formula & space group & case & theory & remark & formation energy [eV] \\
\hline
Ba$_{3}$Cu$_{3}$Si$_{2}$ & No. 166 & neutral Va$_{\mathrm{Ba}}$ defect (14-fold site), 32-atom cell, from the pure elements & PBEsol & - & 1.00 \\
Sc$_{6}$Se$_{5}$Sn & No. 12 & neutral Sn$_{\mathrm{Se}}$ defect (site 1 of 3), 36-atom cell, from the pure elements & BEEF-vdW & doubtful: it includes the strain energy of another functional's geometry & 2.10 \\
PtSe$_{2}$Te$_{2}$Zr & No. 156 & neutral Va$_{\mathrm{Zr}}$ defect (next to 6 Se), 36-atom cell, from the pure elements & rVV10 & - & 5.43 \\
Ga2Al2AsSb3 & Cm & neutral Ga-on-Sb antisite (site 6 of 6), 48-atom cell, from the pure elements & r2SCAN+SOC & doubtful: it includes the strain energy of another functional's geometry & 2.04 \\
Al$_{3}$BN$_{2}$P$_{2}$ & No. 156 & neutral O$_{\mathrm{i}}$ defect, 32-atom cell, from the pure elements & LDA & doubtful: it includes the strain energy of another functional's geometry & -3.04 \\
AsGa$_{4}$N$_{3}$ & No. 31 & neutral Va$_{\mathrm{Ga}}$ defect (site 1 of 4), 32-atom cell, from the pure elements & r2SCAN & - & 4.77 \\
Ba$_{8}$Pd$_{2}$Pt$_{3}$ & No. 12 & neutral Va$_{\mathrm{Pt}}$ defect (site 1 of 2), 26-atom cell, from the pure elements & r2SCAN & - & 1.32 \\
Au$_{2}$GaMg$_{3}$Y$_{3}$ & No. 189 & neutral Va$_{\mathrm{Y}}$ defect, 27-atom cell, from the pure elements & HSE06 & doubtful: it includes the strain energy of another functional's geometry & 2.83 \\
AuCoO$_{2}$ & No. 194 & neutral Co$_{\mathrm{Au}}$ defect, 32-atom cell, from the pure elements & PBEsol & doubtful: the run may have ended in a false, metastable or unconverged electronic or spin state & 0.30 \\
Pb$_{2}$S$_{2}$SeSn & No. 1 & neutral Sn$_{\mathrm{Se}}$ defect (next to 3 Pb and 3 Sn), 36-atom cell, from the pure elements & SCAN & doubtful: it includes the strain energy of another functional's geometry & 1.92 \\
Hg$_{4}$SSe$_{2}$Te & No. 1 & neutral Va$_{\mathrm{Se}}$ defect (site 1 of 2), 32-atom cell, from the pure elements & r2SCAN+D3(BJ)-ATM & - & 1.29 \\
SSe$_{7}$Zn$_{8}$ & No. 160 & neutral S$_{\mathrm{Se}}$ defect (site 1 of 7), 48-atom cell, from the pure elements & r2SCAN & - & -0.26 \\